DFT results

We ran Boltzmann transport at a constant relaxation time (r²SCAN's bands fitted to HSE06's, with spin-orbit coupling) on RbCuH2 in Immm (temperature: 600, bands: hse06, doping: 21) and found that its p-type PF_max (600 K, τ = 10 fs) is 29.2 μW/(cm K²), its best-axis power factor S²σ at optimal hole doping at 600 K for a relaxation time of 10 fs is 74.2 μW/(cm K²) and its ratio of the maximum p-type power factor along the best axis to the worst-axis power factor at the same carrier concentration and 600 K is 97.6.

When Na2PtH4 in I4/mmm (temperature: 600, bands: hse06, doping: 21) is calculated with Boltzmann transport at a constant relaxation time (r²SCAN's bands fitted to HSE06's, without spin-orbit coupling), the p-type PF_max (600 K, τ = 10 fs) is 30.2 μW/(cm K²), the best-axis power factor S²σ at optimal hole doping at 600 K for a relaxation time of 10 fs is 59.1 μW/(cm K²) and the ratio of the maximum p-type power factor along the best axis to the worst-axis power factor at the same carrier concentration and 600 K is 3.6.